| compound | symmetry | case | theory | result |
|---|---|---|---|---|
| CoNi2Ag3 | Cm | on the lattice of CoNi2Cu3 | DFT-PBEsol | mean distance to the nearest neighbour 2.350 Å; mean distance from the Ag site to its 14 nearest neighbours 2.587 Å |
| AlGa3InSb5 | R3m | - | DFT-PBE | lowest optical phonon at the zone centre (negative if imaginary) 29.53 cm⁻¹ |
| MnFeGe | P6_3/mmc | - | DFT-PBEsol | formation energy -0.1 eV/atom |
| Ir3Ru7 | P-6m2 | - | SevenNet-0 (machine-learned potential) | formation energy 0.0 eV/atom |